{"formula": "Cu4Ti3Si2", "sg": "P-62m", "case": "Ti_{Cu}[0] (9-fold site), supercell of 27 atoms", "xc": "HSE", "D(E) averaged from about 0.4 eV below to about 0.4 eV above EF [states/eV per atom]": 0.432}
{"formula": "RuV8Nb3", "sg": "R3m", "case": "Ta_{Nb} (next to 3 Nb, 1 Ru and 12 V), 16.7% Ta doping", "xc": "HSE", "D(E) averaged from about 0.4 eV below to about 0.4 eV above EF [states/eV per atom]": 0.468}
{"formula": "AgRu5Y6", "sg": "Immm", "xc": "r2SCAN+D3(BJ)+SOC", "D(E) averaged from about 0.4 eV below to about 0.4 eV above EF [states/eV per atom]": 0.576}
{"formula": "Nb3CN2", "sg": "P-6m2", "xc": "HSE", "D(E) averaged from about 0.4 eV below to about 0.4 eV above EF [states/eV per atom]": 0.320}
{"formula": "SnIrU", "sg": "P-62m", "case": "Fe_{Ir} (next to 6 Sn and 3 U), 16.7% Fe doping", "xc": "r²SCAN", "remark": "doubtful", "D(E) averaged from about 0.4 eV below to about 0.4 eV above EF [states/eV per atom]": 0.861, "DOS spin polarization near EF [%]": 66.94, "maximum local spin moment [μ_B]": 2.225}
{"formula": "TaZr5N6", "sg": "Pm", "case": "S_{N} (next to 1 Ta and 5 Zr), substitution level 1/12", "xc": "HSEsol", "D(E) averaged from about 0.4 eV below to about 0.4 eV above EF [states/eV per atom]": 0.276}
{"formula": "C15 TaV2", "sg": "Fd-3m", "case": "Ga substituting for V, 1 in 16", "xc": "r2SCAN+SOC", "D(E) averaged from about 0.4 eV below to about 0.4 eV above EF [states/eV per atom]": 0.925}
{"formula": "Bi2TiZr6", "sg": "P-62m", "xc": "AM05", "D(E) averaged from about 0.4 eV below to about 0.4 eV above EF [states/eV per atom]": 0.831}
{"formula": "InNb4C2P", "sg": "P-6m2", "case": "Cl_{P}, substitution level 1/4", "xc": "r2SCAN+D3(BJ)", "D(E) averaged from about 0.4 eV below to about 0.4 eV above EF [states/eV per atom]": 0.402}
{"formula": "zeta′-SnAu5", "xc": "HISS", "D(E) averaged from about 0.4 eV below to about 0.4 eV above EF [states/eV per atom]": 0.227}
{"formula": "In12ScSr3", "sg": "P4/mmm", "xc": "r²SCAN", "D(E) averaged from about 0.4 eV below to about 0.4 eV above EF [states/eV per atom]": 0.464}
{"formula": "Sc2C (discandium carbide)", "sg": "P-3m1", "case": "La_{Sc}, substitution level 1/18", "xc": "GGA-PBEsol", "D(E) averaged from about 0.4 eV below to about 0.4 eV above EF [states/eV per atom]": 0.832}